Simulation summary

crystal, symmetry, system, theory, result, experimental value
orthorhombic Mg2ZnSeS2, "Cmc2_1, No. 36", -, r²SCAN, mass density 3.13 g/cm3; decomposition energy (negative if stable) 36 meV/atom; cohesion energy 3.59 eV atom⁻¹, -
Rb2HgSnTe4, I-42m, -, HSE, "theoretical smallest direct band-gap energy E_g,dir 1.78 eV; theoretical band gap with SOC 1.15 eV; mass density 5.49 g/cm3; decomposition energy (negative if stable) -6 meV/atom", -
cubic Ti3SiC, "Pm-3m, No. 221", -, r²SCAN, ΔE_f -0.64 eV atom⁻¹, -
cubic NdMgCu4, "F-43m, No. 216", -, r²SCAN, mean E_vac for a set of vacancies 1.09 eV, -
Sr3AgSn3, C2/m, -, GGA-PBEsol, rigidity modulus 26 GPa; Young modulus 65 GPa, -
orthorhombic Mg2Rh3Al(100) surface, "Cmmm, No. 65", -, r²SCAN, specific surface energy 1.87 J/m², -
Ca2Ta2O7, Fd-3m, -, r²SCAN, self-trapped hole level depth 1.39 eV; E_ST (hole) 0.517 eV, -
tetragonal Ca11(CN2)2N6, "P4_2/mnm, No. 136", -, HSE, "theoretical smallest direct band-gap energy E_g,dir 1.63 eV", -
rhombohedral ZnInAsSe, "R3m, No. 160", Cl in an interstitial position, "r²SCAN+rVV10, against HSE06's band edges", acceptor ionization energy 0.53 eV; deepest defect level measured from the nearest band edge 0.49 eV, -
orthorhombic BaNiO2(010) surface, "Cmcm, No. 63", no spin, r²SCAN+U, VBM depth below vacuum 2.13 eV, -
orthorhombic Y3Ge4(010) surface, "Cmcm, No. 63", -, the study of adsorption in BEEF-vdW (on RPBE's structures), BEEF-vdW ensemble uncertainty in the O adsorption energy 0.43 eV, -
delta-strontium metasilicate, -, -, r²SCAN, mass density 3.84 g/cm3; decomposition energy (negative if stable) 16 meV/atom; cohesion energy 6.25 eV atom⁻¹, "SrSiO3 (monoclinic, C2/c): density 3.65 g/cm³"
monoclinic AgIrS2, "P2_1/m, No. 11", -, DD-r²SCANH with spin-orbit coupling, theoretical energy band gap 1.64 eV, -
cadmium metagermanate ilmenite(0001) surface, -, -, r²SCAN+rVV10, specific surface energy 0.96 J/m², -
Sc3SiN2, P63/mmc, (10-10) surface, RPBE, adsorption energy of intact N2 (RPBE) -0.31 eV, -
monoclinic Zr4TiN4, "C2/m, No. 12", -, r²SCAN, net magnetization 0.00 μ_B/atom, -
Sc2S3-type lutetium(III) selenide(103) surface, -, -, r²SCAN, specific surface energy 0.52 J/m², -
tetragonal Sr3AlO4F(100) surface, "I4/mcm, No. 140", -, r²SCAN, specific surface energy 1.14 J/m², -
monoclinic SrTi2O5, "C2, No. 5", -, r²SCAN, rigidity modulus 65 GPa; Young modulus 169 GPa, -
monoclinic NaMn(SeO4)2, "C2/m, No. 12", -, HSE, "theoretical smallest direct band-gap energy E_g,dir 2.95 eV", -
tetragonal ZrTi2O6, "P4_2/mnm, No. 136", "neutral vacancy on the Zr sublattice, Zr-rich", r²SCAN, formation energy 14.46 eV, -
tetragonal SrAg2SiSe4, "I-42m, No. 121", -, HSE, net magnetization 0.00 μ_B/atom, -
Mn2TiSe4, Cm, -, r²SCAN, theoretical energy band gap 0.00 eV, -
monoclinic Ti5TaC5, "C2/m, No. 12", S in an interstitial position, r²SCAN, binding energy of a single interstitial S atom 1.87 eV; relaxation volume of one S interstitial 9.0 Å³; change in total magnetization of the cell upon insertion of one S atom 0.00 μ_B, -
triclinic ReSi23O48, "P1, No. 1", -, HSE, "theoretical smallest direct band-gap energy E_g,dir 2.37 eV", -
rhombohedral ordered In0.5Ga0.5O, "R-3m, No. 166", Ni in an interstitial position, r²SCAN, relaxation volume of one Ni interstitial 16.3 Å³; change in total magnetization of the cell upon insertion of one Ni atom 0.00 μ_B, -
tetragonal HfPd5Ge, "P4/mmm, No. 123", -, r²SCAN, bulk modulus B 177 GPa, -
AgZn3InS5, P1, -, r²SCAN, mass density 4.48 g/cm3; decomposition energy (negative if stable) 15 meV/atom; cohesion energy 3.24 eV atom⁻¹, -
cubic Nb3Pd(110) surface, "Pm-3n, No. 223", -, r²SCAN, specific surface energy 2.59 J/m², -
rhombohedral Mn2GaSbO6, "R3, No. 146", -, r²SCAN+U, mass density 5.83 g/cm3; decomposition energy (negative if stable) -11 meV/atom, -
tetragonal CdBe4Te5, "I-4m2, No. 119", Tl-for-Cd substitution, "r²SCAN+rVV10, against HSE06's band edges", donor depth below E_c 1.49 eV; acceptor ionization energy 1.34 eV; deepest defect level measured from the nearest band edge 1.13 eV, -
orthorhombic Ba3Sb2O, "Pbam, No. 55", -, G0W0 with spin-orbit coupling, theoretical energy band gap 1.19 eV, -